First-principles data

At the r²SCAN with a full core hole level, an O atom (neighbours Zn at 1.89 Å (which has 4 O), Zn at 1.97 Å (5 O), In at 2.09 Å (6 O)) in a-InGaZnO$_4$ obtained at a quenching rate of 270 K ps⁻¹ (defect-free, quenched sample 2, 1 eV broadening, energy scale calibrated to ZnO's measured peak) (remark: not checked against measurements; a learned potential made the glass) shows a maximum cross-section σ$_{max}$ of the 1st of 3 O K-edge absorption peaks of 0.84 Mb, an O K-edge XAS peak cross-section (peak 2 of 3) of 0.93 Mb and a σ$_{peak}$ (O K-edge XAS, peak 3 of 3) of 0.39 Mb.